- reconstructed, unterminated monoclinic HfO2 (001), recoil ejection of Hf from the surface, kick 50° from the outward normal at a random open azimuth to the Hf atom with 5 Hf-O bonds to the surface, 0.92 Å below the highest atom, 1.06 nm² cell at 0 K: r2SCAN+rVV10 on r2SCAN geometries (remark: not checked against measurements) frozen-atom removal energy (to take neutral Hf far away with every atom frozen) 23.56 eV
- rearranged amorphous InGaZnO4 with OH, then modified by replacing OH with Cl (3.4 per nm²), recoil ejection of InCl from the surface, COM kick to InCl along the outward normal, 4 In-O bonds to slab, group's In at depth 1.89 Å from topmost atom, A_cell = 1.16 nm², T = 0 K: r2SCAN+rVV10 on r2SCAN geometries (remark: not checked against measurements; a learned potential made the glass) frozen-atom removal energy (to take neutral InCl far away with every atom frozen) 8.45 eV
- initially bare Al(111), then modified (added H: 7.3 per nm²), recoil ejection of AlH from the surface, kick along the outward normal to the group AlH as a whole, which has 2 Al-Al and 3 Al-H bonds to the surface and whose Al lies 1.58 Å below the highest atom, 0.83 nm² cell at 0 K: r2SCAN+rVV10 on r2SCAN geometries (remark: the same calculation in r2SCAN missed its lab check on differences between elements' cohesive energies) frozen-atom removal energy (to take neutral AlH far away with every atom frozen) 4.88 eV
- Si(111) with an on-top Cl monolayer (one per top Si) in which F replaces Cl at an areal density of 0.9 nm⁻², recoil ejection of SiF from the surface, SiF recoiling as a unit along the outward normal, bound to the surface by 3 Si–Si bonds, its Si initially 2.07 Å below the uppermost atom, 1.15 nm² supercell at 0 K: r2SCAN+rVV10 on r2SCAN geometries (remark: the same calculation in r2SCAN missed its lab check on differences between elements' cohesive energies) frozen-atom removal energy (to take neutral SiF far away with every atom frozen) 6.40 eV
- hydroxylated MgO(111), with 13.1 bridging OH per nm², recoil ejection of Mg from the surface, kick along the outward normal to the Mg atom, which has 6 Mg-O bonds to the surface and lies 2.02 Å below the highest atom, 0.91 nm² cell at 0 K: r²SCAN (remark: not checked against measurements) frozen-atom removal energy (to take neutral Mg far away with every atom frozen) 12.16 eV
- fluorinated α-Al2O3(0001), with 15.3 bridging F per nm², then modified (O replaced by 2 F: 1.5 per nm²), recoil ejection of AlF2 from the surface, COM kick to AlF2 along the outward normal, 3 Al-F bonds to slab, group's Al at depth 1.10 Å from topmost atom, A_cell = 1.37 nm², T = 0 K: RPBE on r2SCAN geometries (remark: not checked against measurements) frozen-atom removal energy (to take neutral AlF2 far away with every atom frozen) 7.17 eV
- I/Cu(111) at a coverage of 6.1 atoms/nm², recoil ejection of I from the surface, outermost I atom with 3 I-Cu bonds to the surface, recoil along the outward surface normal, 0.66 nm² cell, 0 K: PBEsol on r2SCAN geometries (remark: the same calculation in r2SCAN missed its lab check on differences between elements' cohesive energies) frozen-atom removal energy (to take neutral I far away with every atom frozen) 3.08 eV
- α-quartz SiO2(0001), bare surface closed by siloxane (Si–O–Si) bridges, with HF added at 4.9 per nm², recoil ejection of Si(OH)2 from the surface, COM kick to Si(OH)2 along the outward normal, 2 Si-O bonds to slab, group's Si at depth 1.32 Å from topmost atom, A_cell = 1.44 nm², T = 0 K: r2SCAN+rVV10 on r2SCAN geometries (remark: not checked against measurements) frozen-atom removal energy (to take neutral Si(OH)2 far away with every atom frozen) 11.83 eV
- N/Mo(110) at a coverage of 1.2 atoms/nm², recoil ejection of N from the surface, outermost N atom with 4 N-Mo bonds to the surface, recoil along the outward surface normal, 0.84 nm² cell, 0 K: RPBE on r2SCAN geometries (remark: the same calculation in r2SCAN missed its lab check on differences between elements' cohesive energies) frozen-atom removal energy (to take neutral N far away with every atom frozen) 6.36 eV